SevenNet-0 (machine-learned potential) predicts that FeZnTe2 (R3m) (remark: not the ground state) has a bulk modulus of 45 GPa.